Calculated properties

According to r2SCAN+rVV10 shifted to the HSE06 gap, C14H15ClN2O2S in P-1 has a long-wavelength index of refraction of 1.77, an electronic part of the relative permittivity (εel) of 3.15, a real part of the complex refractive index at 589 nm of 1.83, a long-wavelength refractive-index anisotropy of 0.116, a refractive-index anisotropy at 589 nm of 0.160 and an Abbe number of 17.